Computed values

formula	space group	system	theory	remark	result
HfSnS2Te2	Imma	+1.2% isotropic strain within the (001) plane	PET-MAD-S 1.6 (machine-learned potential)	-	volume 27.9 Å³/atom
Sc5PdGe4	P4/mmm	-	PET-OMat-S (machine-learned potential)	-	elastic stiffness coefficient c44 14.11 GPa; Poisson's ratio (Hill) 0.415; longitudinal sound velocity vl (polycrystalline) 4.245 km/s; polycrystalline transverse sound velocity 1.615 km/s; Debye temperature ΘD from the average sound velocity 204.8 K
Hg3Be2S5	R3m	ε_[0001] = -3%, uniaxial	hybrid DFT (HSE06)	-	theoretical electronic band gap 1.27 eV
Pt5Zn3	R-3m	-	MACE-MPA-0 (machine-learned potential)	-	bulk modulus K 198 GPa
PtAgF6	R-3	-	DFT (r2SCAN)	-	volume 13.6 Å³/atom
Pt2Ni3B2	C2/m	pressurized to 1.5 GPa	DFT-PBEsol	-	theoretical electronic band gap 0.00 eV
NiAs-type ZrTe	P63/mmc	-	DFT (LDA)	-	formation energy per atom -0.99 eV/atom
C10H4Cl2N4Se4	P2_1/c	-	HSE06+D3	-	theoretical Eg (direct) 2.225 eV
NaAlS2	R-3m	constrained to the AgAlS2 lattice	PBEsol+U	-	electron band mass 0.27 m_0
Zr2NbMn2	Immm	-	hybrid DFT (HSE06)	-	volume 17.0 Å³/atom
C14H10N4O4	P-1	ε_[100] = -1.6%, uniaxial	rVV10	-	E(ε) − E(0) 0.074 meV atom⁻¹; uniaxial normal stress (compression negative) -0.176 GPa
Cu2HgPbS3Se	Cm	-	DFT (r2SCAN)	-	density of states within about 0.4 eV of the Fermi energy 0.340 states/eV per atom
Zr2FeNi9	P4/mmm	-	MACE-MPA-0 (machine-learned potential)	-	volume 12.6 Å³/atom
CeCuIn2	Cmcm	-	SevenNet-l3i5 (machine-learned potential)	doubtful: it relaxed to a cell whose proportions differ from the given one's by over 8%; without LO-TO splitting	highest Γ-point phonon frequency 158 1/cm
TiV2NbO8	P2/m	pressurized to 2.5 GPa	DFT (r2SCAN)	-	net spin moment 0.25 Bohr magnetons per atom
Bi2O2Se	I4/mmm	ε_[100] = +1.5%, uniaxial	DFT (LDA)	-	theoretical electronic band gap 0.16 eV
PtPd2Ga	P4/mmm	-	hybrid DFT (HSE06)	doubtful: it includes the strain energy of another functional's geometry	formation energy per atom -0.59 eV/atom
Cd3HgS2Te2	Pm	-	Stillinger-Weber (force field)	without LO-TO splitting	highest Γ-point phonon frequency 347 1/cm
Ti8FeCo3In4	P1	pressurized to 8 GPa	r2SCAN+rVV10	-	density of states within about 0.4 eV of the Fermi energy 0.812 states/eV per atom
H4MnBi3NS6	R3	-	DFT (r2SCAN)	-	net spin moment 0.33 Bohr magnetons per atom
Ca4Au3Sb	I4/mmm	-	DFT (r2SCAN)	-	density of states within about 0.2 eV of the Fermi energy 0.429 states/eV per atom; polycrystalline shear modulus in the Voigt-Reuss-Hill approximation 26.08 GPa; polycrystalline Young's modulus (Hill) 67.06 GPa; elastic stiffness coefficient c11 84.46 GPa; elastic stiffness coefficient c12 38.66 GPa; elastic stiffness coefficient c13 33.84 GPa
AlGaSSe2	Pmm2	-	PET-OMat-S (machine-learned potential)	-	volume 28.5 Å³/atom
alpha-Cr	-	ε_biax = +1% in the (001) plane, all other strains zero	DFT (r2SCAN)	-	density of states within about 0.2 eV of the Fermi energy 0.632 states/eV per atom; mean Fermi speed 5.521 10⁵ m/s; avg. in-plane stress (+ = tension) 6.611 GPa
C5F2BrI2N	P2_1/c	-	r2SCAN+D3(BJ)	-	mean electronic dielectric constant ε∞ 3.210; n∞ (orientational average) 1.792
Ca2LaNbO6	P2_1/c	-	DFT (r2SCAN)	-	electron band mass 1.17 m_0
Na2IrF6	P-31m	pressurized to 15 GPa	MS-B86bl	-	largest local spin magnetic moment μ_spin 0.716 μB
Mg2CdHg4Te7	R3m	-	hybrid DFT (HSE06)	-	cell length a 4.628 Å; c 78.98 Å; ρ_calc 6.313 g cm⁻³; mean nearest-neighbour distance 2.823 Å
MnAl2TiO6	R3	-	hybrid DFT (HSE06)	not the ground state	theoretical electronic band gap 3.38 eV
Ru2O2BrF3	C2	-	r2SCAN+rVV10	-	ρ_calc 5.143 g cm⁻³; mean nearest-neighbour distance 1.984 Å; cell length a 4.876 Å; cell parameter along the b axis 10.11 Å; c 4.891 Å; cell angle beta (conventional cell) 96.16 degrees
Sb2O3	P2_1/m	-	r2SCAN+D3(BJ)	-	shortest Sb nearest-neighbour distance 1.967 Å; first-shell Sb bond distance (max.) 2.004 Å
InGeP	P3m1	+1.5% isotropic strain within the (0001) plane	hybrid DFT (HSE06)	-	theoretical Eg (direct) 0.557 eV; E(ε) − E(0) 5.425 meV atom⁻¹; avg. in-plane stress (+ = tension) 2.164 GPa
Au6Sn5	C2/c	+1.5% isotropic strain within the (001) plane	PET-OMat-S (machine-learned potential)	-	E(ε) − E(0) 1.695 meV atom⁻¹; avg. in-plane stress (+ = tension) 0.781 GPa